crystal; space group; theory; remark; effective mass of electrons [m_e]
Sr2Ca4TeSe2S3; C2; DFT (r2SCAN); doubtful; 0.41
SrOCl; C2/m, No. 12; rVV10; doubtful; 1.28
Ba2MgSb2; Cmc2_1, No. 36; DFT (PBEsol); -; 0.33
Y2GeMoO8; I-4, No. 82; r2SCAN+D3(BJ); -; 2.80